| Crystal | Space group | Case | Functional | Remark | Result |
|---|---|---|---|---|---|
| monoclinic CaCuGe2O6 | C2/c | - | r2SCAN+U+rVV10 | - | shear modulus μ 23 GPa; elastic modulus (E) 63 GPa |
| rhombohedral ditin trioxide | R-3 | - | r2SCAN+rVV10 | - | magnetic moment per atom 0.0 μB per atom |
| trigonal ordered K0.5Na0.5NbTe2 | P-3m1 | - | the study of doping limits (r2SCAN+rVV10, against HSE06's band edges) | - | n-type doping limit below the conduction band minimum 1.66 eV; E_pin(p-type) − E_VBM -1.96 eV |
| monoclinic CuLiO2 | C2/c | - | r2SCAN+U | - | D_calc 4.67 g/cm3; decomposition energy ΔEd (compound minus competing phases) 28 meV per atom |
| cubic O3RaSc | Pm-3m | - | r2SCAN meta-GGA | - | E_form -3.0 eV/atom |
| tetragonal BCu15S20Sb4 | I-4 | - | r2SCAN meta-GGA | - | average volume per atom 19 Å³/atom |
| orthorhombic beryllium silicon nitride | Pmc21 | neutral V(N) defect, N-rich | r2SCAN meta-GGA | - | formation enthalpy 6.3 eV |
| hexagonal ordered Rb0.5Na0.5DyO2 | P63mc | - | r2SCAN meta-GGA | 4f moments left out | magnetic moment per atom 0.0 μB per atom |
| tetragonal N2ScZr | P4/mmm | - | r2SCAN meta-GGA | - | shear modulus μ 179 GPa; elastic modulus (E) 431 GPa |
| trigonal Ba2CaTe3 | P-3m1 | - | r2SCAN+rVV10 | - | shear modulus μ 20 GPa; elastic modulus (E) 51 GPa |
| monoclinic Ag2BeS4Si | Pc | carriers: holes | HSE06 hybrid DFT | - | hole mass mh along the lowest-mass direction with the HSE06 hybrid functional 0.97 m₀; HSE06 hole effective mass along the heaviest direction 2.70 m₀; assured valence-band density of states effective mass at the HSE06 level 1.64 m₀; HSE06 hole complexity factor 2.9; assured Nv*K* for holes (HSE06) 1.5; minimum vertical separation between the two highest valence bands near the VBM (HSE06) 0.02 eV |
| tetragonal Si5Ti11 | I422 | - | r2SCAN meta-GGA | - | magnetic moment per atom 0.0 μB per atom |
| tetragonal AlGeLiO4 | P4122 | neutral V(O) defect, O-rich | r2SCANh | - | formation enthalpy 5.7 eV |
| trigonal Cs3In2Pd6Sn4 | P-3m1 | - | r2SCAN+rVV10 | - | D_calc 5.73 g/cm3; decomposition energy ΔEd (compound minus competing phases) 129 meV per atom; cohesive energy (E_coh) 3.60 eV/atom; electronic DOS g(EF) 0.51 per eV per atom |
| monoclinic As4CoNb11Te12 | Pm | - | r2SCAN meta-GGA | the magnetic order is undecided | maximum magnetic moment on an individual atom 1.80 μ_B; Js 0.04 T; absolute spin polarisation at the Fermi level 10 %; energy of the lowest non-ferromagnetic order relative to the ferromagnetic state 3 meV per magnetic atom |
| (110) orthorhombic SSeV surface | Imma | - | r2SCAN meta-GGA | - | WF 5.7 eV |